Computed values

[HSE06 on r²SCAN geometries] amorphous In-Ga oxide (In:Ga = 3:1), In atom (bonded to 6 O; 3.83 Å from the defect) at an O vacancy (charge 0; the missing O was bonded to 4 In; nearest metals In at 1.8 Å, In at 2.2 Å, In at 2.3 Å, In at 2.4 Å and Ga at 3.6 Å) (remark: such values missed their lab check, which had only other elements; a learned potential made the glass): quadrupole coupling C_Q of ¹¹⁵In = -117 MHz
[RPBE on rescaled r²SCAN geometries] Ir [Fm-3m], free-standing 1.73 nm thick (100) film, 9 atomic layers, 300 K, current along [001] (remark: not checked against measurements): ballistic conductance per width (Fermi level shifted by -0.2 eV) = 37.0 G₀/nm, ballistic conductance per width (Fermi level shifted by -0.1 eV) = 35.5 G₀/nm, ballistic conductance per width (Fermi level shifted by +0.1 eV) = 39.8 G₀/nm, ballistic conductance per width (Fermi level shifted by +0.2 eV) = 40.7 G₀/nm
[r²SCAN+rVV10] m-HfO2 (111) slab in vacuum (P21/c, 5 cation layers), 1 × (2 N replacing 3 O) per surface in a 49 Å² cell (remark: not checked against measurements): surface energy (mean of both faces, relative to the crystal and free NH3 and H2O at 0 K) = 3.55 J/m2, energy relative to the bulk monoclinic (P21/c) phase and free NH3 and H2O at 0 K = 1077.1 meV per cation, energy change from the bare film (per 3 O replaced by 2 N, taking up NH3 and giving off H2O, negative if favorable) = 5.525 eV, magnitude of the difference between its faces' vacuum levels = 0.00 eV, change in ionisation energy from the bare film (from the bulk band edge, mean of both faces) = -0.72 eV
[optB88-vdW//r²SCAN+rVV10] bare Ru(0001), reaction HfCp(NMe2)3 → C11H22HfN3* + H* (by C-H scission; HfCp(NMe2)3 = (cyclopentadienyl)tris(dimethylamido)hafnium) at a full inhibitor layer of benzaldehyde (bound by benzaldehyde → C7H5O* + ½ H2; 2.5 per nm²), less one molecule per cell,, 1.57 nm² cell (remark: not checked against measurements; an unconfirmed saddle): transition-state energy (relative to the separated reactants) = -0.42 eV, activation barrier (from the adsorbed state) = 0.85 eV, shift of the transition-state energy by the inhibitor (inhibited less uninhibited surface, each at its best site) = 1.75 eV
[r²SCAN ΔSCF] α-quartz SiO2, P_Si-C_Si complex, charge +1, atom: O with 1 P at 1.47 Å, 1.5 Å from the defect (remark: such values missed their lab check): core-level O 1s binding-energy shift (relative to the perfect crystal) = -0.66 eV, initial-state part of the O 1s shift (relative to the perfect crystal) = -0.44 eV, final-state (screening) part of the O 1s shift (relative to the perfect crystal) = -0.22 eV
[PBEsol] polar orthorhombic (Pca21) Hf0.5Zr0.5O2 with Al on 6.25% of the cation sites and compensating vacancies on 1.56% of the O sites, clamped to the polar phase's (001) plane at -3% biaxial strain, in its own lowest orientation, one quasi-random Hf15Zr15Al2O63 cell (remark: not checked against measurements): energy relative to the polar Pca21 film = -54.4 meV per formula unit
[RPBE//rev-vdW-DF2] reaction HI* → H* + I* on Mo/N-terminated β-Mo2N(001) (remark: not checked against measurements): reaction energy (each species adsorbed separately) = -2.16 eV
[r²SCAN-D4//ωB97X-D3(BJ)] WCl2⁻ formation through loss of neutral NH2 in DEA to gaseous WCl2(NH2) (remark: not checked against measurements; a ground state's spin is unsure): thermochemical threshold energy at 0 K = 2.56 eV
[rev-vdW-DF2//r²SCAN+rVV10] SiH3 on the Si(100)-(2×1):H surface, one H on every dimer atom, molecularly adsorbed at 0.85 per nm² (remark: not checked against measurements; a bond of the surface opens): adsorption energy (negative if bound) = -0.76 eV
[r²SCAN-D4//ωB97X-D3(BJ)] Rh⁻ formation from gaseous Rh(PH3) by electron attachment with loss of neutral PH3 (remark: not checked against measurements; an atom's spin-orbit lowering may be too small): thermochemical threshold energy at 0 K = 0.89 eV
[r²SCAN+rVV10] Hf(NEtMe)4 adsorbed on fluorinated monoclinic ZrO2(-111), with 18.0 F per nm², molecularly adsorbed at 0.75 per nm² (remark: partly dissociated, with a bond stretched by over 18%; the surface is metastable, as it has a lower form; a bond of the surface opens): net Bader charge on the adsorbate = 0.37 e, vacuum level shift on adsorption = -1.67 eV
[HSE06 ΔSCF on r²SCAN+rVV10 geometries] amorphous InGaZnO4 surface with OH at an areal density of 6.9 nm⁻², surface Ga atom (bonded to 3 O, and to N of the adsorbate; 1.0 Å below the adsorbate-free surface's top heavy atom) beside reacted Ta(NMe2)5 (turned into C10H31N5Ta (with H from the slab, on Ga and O)), adsorbed at an areal density of 0.86/nm² (remark: its lab check passed, but had no case like this; one small patch, and a learned potential made the glass; the surface is metastable, as it has a lower form; its calibration, in a metal, may not carry over; other products may be lower): core-level Ga 2p3/2 binding energy (from the vacuum level of the adsorbate-free surface, calibrated to one measured line) = 1122.18 eV